Simulation summary

Q: What does r2SCAN give for NiCu₂Au [I4̄m2]?
A: The average volume of nickel atoms by Bader partitioning is 11.3 Å^3, the average volume of copper atoms by Bader partitioning is 11.0 Å^3 and the average volume of gold atoms by Bader partitioning is 17.6 Å^3.

Q: What does r2SCAN give for PaTeClO6 [Imma]?
A: The EFG Vzz (Pa) is -55.4 ×10²¹ V/m², the Pa quadrupolar asymmetry parameter ηQ is 0.60, the EFG Vzz (Te) is 6.31 ×10²¹ V/m², the Te quadrupolar asymmetry parameter ηQ is 0.26, the EFG Vzz (Cl) is 61.3 ×10²¹ V/m² and the Cl quadrupolar asymmetry parameter ηQ is 0.06.

Task: estimate the r2SCAN+U result for NiGa₂TeO₆ [C2/c].
Answer: ratio of bulk to shear moduli (K/G) 2.37, longitudinal sound velocity 5.56 km s⁻¹, shear wave velocity 2.89 km s⁻¹, average speed of sound 3.23 km s⁻¹, θD 422 K and κph,min 1.2 W/m·K

Task: estimate the r2SCAN result for Y₂AuAl₂ [C2/m].
Answer: R at λ = 450 nm 44 %, R at λ = 550 nm 49 %, R at λ = 633 nm 51 % and R at λ = 650 nm 53 %

Task: estimate the r2SCAN result for Y₂Ir₄GaGe₃ [P4̄m2].
Answer: hyperbolic window width 0.00 eV and mean imaginary dielectric constant ε₂ due to interband transitions at wavelengths of 800 to 2500 nm 30

Q: What does r2SCAN give for YPtAl₅ [P4/mmm]?
A: The average volume of yttrium atoms by Bader partitioning is 15.4 Å^3, the average volume of platinum atoms by Bader partitioning is 39.8 Å^3 and the average volume of aluminum atoms by Bader partitioning is 14.5 Å^3.

Q: What does r2SCAN+rVV10 give for KLi2ReBr8 [P-1]?
A: The mean atomic volume is 28.0 A^3/atom.

Task: estimate the r2SCAN result for SrAu5Si2 [Immm].
Answer: Sr 4d contribution to N(EF) in states per eV per Sr atom 0.36, Au 5d contribution to N(EF) in states per eV per Au atom 0.090 and Si 3p contribution to N(EF) in states per eV per Si atom 0.39

Task: estimate the r2SCAN+SOC result for Rb₂Sc₂TiS₆ [C2/m].
Answer: spin splitting of the valence band 0.00 meV, linear-in-k valence-band spin-splitting parameter 0.00 eV Å, SOC-induced conduction-band spin splitting 0.00 meV and SOC-induced spin-splitting parameter α (conduction band) 0.00 eV Å

Q: What does r2SCAN give for Ca₂Au₈Sn [C2/m]?
A: The hyperbolic window width is 0.00 eV and the mean imaginary dielectric constant ε₂ due to interband transitions at wavelengths of 800 to 2500 nm is 37.

Task: estimate the HSE06 result for Rb₅PdO₂I [P4/mmm].
Answer: calculated lowest direct bandgap 1.53 eV, calculated band gap with SOC 1.36 eV and calculated smallest same-k valence-to-conduction gap with SOC 1.49 eV

Q: What does r2SCAN+rVV10 give for PuCl₂ [P3̄m1]?
A: The calculated band gap is 0.00 eV.

Q: What does r2SCAN+rVV10 give for C₁₂H₈CoCuN₈O₄ [C2/c]?
A: The mean atomic volume is 12.5 A^3/atom.

Q: What does r2SCAN+rVV10 give for Mg(H2PO4)2·2H2O [P21/c]?
A: The effective mass mn* for electrons 15° away from [101̄] is 0.49 mₑ and the effective mass of electrons in the plane perpendicular to that direction is 0.51 mₑ.

Q: What does r2SCAN give for ordered Hf₀.₅Ti₁.₅N [P3̄m1]?
A: The real part ε1 of the complex permittivity for 633 nm light is 3.7 and the imaginary relative permittivity (2nk) at 633 nm is 18.

Q: What does r2SCAN give for V₄NiAuC₂ [P6̄m2]?
A: The worst-axis ρ0λ is 18.1 ×10⁻¹⁶ Ω m² and the transport spin polarization is 4 %.

Task: estimate the r2SCAN+rVV10 result for GdAg₃Br₆ [C2].
Answer: ΔHf -1.08 eV per atom

Task: estimate the r2SCAN result for Tl₂CuAsO₄ [P2₁/c].
Answer: As quadrupolar coupling constant CQ (absolute value) 27.9 MHz and highest NQR transition frequency for As 15.1 MHz

Task: estimate the r2SCAN result for Pd₇Cu₄In [P1̄].
Answer: calculated band gap 0.00 eV

Task: estimate the r2SCAN result for AgAu₇In₂Sb₂ [C2/m].
Answer: EFG Vzz (Sb) 11.5 ×10²¹ V/m², Sb quadrupolar asymmetry parameter ηQ 0.46, Sb quadrupolar coupling constant CQ (absolute value) 151 MHz and highest NQR transition frequency for Sb 43.5 MHz

Q: What does r2SCAN give for CrFeCo₆ [P6̄m2]?
A: The ρ is 8.68 g/cm³.

Task: estimate the r2SCAN+U result for CrNbO4 [Pbcn].
Answer: ΔE_hull 0.0 meV/atom and ρ 5.37 g/cm³

Q: What does r2SCAN give for ScMgAu₂Zn₂ [P3̄m1]?
A: The first-neighbor distance r(Au–Zn) is 2.56 angstrom, the first-neighbor distance r(Mg–Zn) is 2.95 angstrom and the first-neighbor distance r(Sc–Au) is 2.99 angstrom.

Task: estimate the r2SCAN result for Sc₈Ge₃BiTe₄ [R3̄m].
Answer: Drude plasma energy ħΩ_p 2.63 eV, √⟨v_F²⟩ 5.64 ×10⁵ m/s, ρ·λ 40.5 ×10⁻¹⁶ Ω m², ωp,min 2.54 eV, largest principal plasma frequency 2.68 eV and resistivity scaling figure of merit ρλ for the best axis 39.6 ×10⁻¹⁶ Ω m²